First-principles data

compound  symmetry  case  method  remark  result  observed
Ag1 Cs1 La2 S4  Cmcm, #63  -  r2SCAN+rVV10  -  E<sub>form</sub> -1.93 eV atom⁻¹  -
Cr1 P1  Pnma, #62  -  r2SCAN  -  1/α at 30.4 nm (TDDFT) 72.9 nm; 1/α at 58.4 nm (TDDFT) 11.9 nm; 30.4 nm reflectivity calculated with time-dependent DFT 0.13 %; 58.4 nm reflectivity calculated with time-dependent DFT 26.8 %  -
ferrite (Fe)  -  -  r2SCAN+rVV10  -  maximum local magnetic moment 2.80 μ_B; net magnetization 2.64 T; spin polarization ratio at the Fermi energy (absolute value) 65 %; FM stabilisation energy against the most favourable competing order 363 meV per magnetic atom  ordered moment 2.18 μB (for Fe, spin moment, 3d plus 4s, neutron diffraction), saturation magnetisation 2.15 T (purified)
Al5 Sb3 Te3  Pmm2, #25  temperature: 300, mass of: Al, mass: 115.0  Boltzmann equation in r2SCAN, with Al's mass set to 115  -  orientation-averaged phonon thermal conductivity at 300 K from the Boltzmann transport equation using r²SCAN and a modified mass for one element 6.30 W m⁻¹ K⁻¹; lattice thermal conductivity along the most conductive direction at 300 K (BTE, r2SCAN, atomic mass of one element changed) 9.15 W m⁻¹ K⁻¹; smallest principal component of the lattice thermal conductivity tensor at 300 K from the Boltzmann transport equation with r²SCAN and a modified mass for one element 4.00 W m⁻¹ K⁻¹; ratio of κ<sub>ph</sub> along the most conductive direction to that along the least conductive at 300 K with one element assigned a different mass (Boltzmann transport, r²SCAN meta-GGA) 2.29; mean phonon thermal conductivity of the isotopically pure crystal at 300 K from the Boltzmann transport equation in r2SCAN, with the mass of one element altered 6.38 W m⁻¹ K⁻¹; average frequency-normalised phonon broadening at 300 K from Boltzmann transport in r2SCAN with a modified mass for one element 0.70 %  -
F6 Ni1 Ti1  R-3, #148  -  r2SCAN  -  D<sub>calc</sub> 3.65 g/cm3; energy above the convex hull of competing phases -44 meV per atom; cohesive energy (E<sub>coh</sub>) 4.96 eV atom⁻¹  -
Bi4 Rb3 Tl7  C2/m, #12  -  r2SCAN+rVV10  -  net spin moment 0.00 μ_B/atom  -
Cd1 Cu2 Se1 Sn1 Te3  Cm, #8  (001) surface  r2SCAN+rVV10  -  surface formation energy 0.40 J/m²  -
Sc2InO  Cmcm  -  r2SCAN  without scattering by electrons; metallic, and in good metals electrons carry most of the heat; the lattice part leaves out scattering by electrons, so may be too high  BTE-calculated LTC along the a axis at 300 K using r2SCAN 12.68 W m⁻¹ K⁻¹; lattice thermal conductivity along the b axis at 300 K (BTE, r2SCAN) 4.74 W m⁻¹ K⁻¹; κ<sub>L</sub>,c(300 K) from DFT (r2SCAN) + phonon BTE 13.80 W m⁻¹ K⁻¹; direction-averaged phonon thermal conductivity of the isotopically pure crystal at 300 K from the Boltzmann transport equation with r2SCAN 10.42 W m⁻¹ K⁻¹; r2SCAN Boltzmann-transport lattice thermal conductivity κ<sub>l</sub> along the best-conducting direction at 300 K 13.80 W m⁻¹ K⁻¹  -
Bi4 Rb1 Se7  C2/m, #12  -  r2SCAN+rVV10  -  r2SCAN Boltzmann-transport lattice thermal conductivity κ<sub>l</sub> along the best-conducting direction at 300 K 1.17 W m⁻¹ K⁻¹  -
LaAgO2  R-3m  -  r2SCAN  -  D<sub>calc</sub> 5.95 g/cm3; energy above the convex hull of competing phases 23 meV per atom; cohesive energy (E<sub>coh</sub>) 5.49 eV atom⁻¹  -
Ca3Pd7Si4  C2/m  -  r2SCAN  -  intrinsic resistivity at 300 K 46.4 uOhm cm  -
Fe2 Ge1 Ni8  C2/m, #12  -  r2SCAN  -  modulus of rigidity 82 GPa; Young's modulus E 218 GPa  -
Ge1 Hg1 Na2 Te4  I-4, #82  -  HSEsol  -  calculated energy gap 1.72 eV  -
C1 Mo1 Ta1  C2/m, #12  (001) surface  r2SCAN  -  surface formation energy 2.37 J/m²  -
Ni34Tc3O40  I4/mmm  -  r2SCAN+U  -  D<sub>calc</sub> 6.58 g/cm3; energy above the convex hull of competing phases 38 meV per atom  -
Ca1 Fe1 O1 Se1  Pnma, #62  -  Boltzmann equation in the hybrid HSE06  -  off-diagonal fraction κ<sub>OD</sub>/κ<sub>L</sub> at 300 K from phonon Boltzmann transport at the HSE06 level 3.28 %; HSE06-BTE average phonon linewidth normalized by frequency at 300 K 1.56 %  -